DFT results

## CuMnS2 (P63/mmc), on the lattice of CuCoS2
vdW-DF results
density of states within about 0.2 eV of the Fermi energy: 0.332 states/eV per atom
spin polarization near E_F: -94.55 %
largest on-site spin moment: 1.904 μ_B

## In2Ni5Sc (No. 139)
GGA-PBEsol results
ΔH_f: -0.21 eV atom⁻¹